| Compound | Symmetry | Theory | Minimum Ir–In interatomic distance [Å] | Minimum La–Ir interatomic distance [Å] |
|---|---|---|---|---|
| LaIrIn | P-62m | r²SCAN | 2.80 | 3.10 |